When KMn2Zn2As3 [No. 47] is calculated with r²SCAN, the volume is 21.8 Å³ per atom.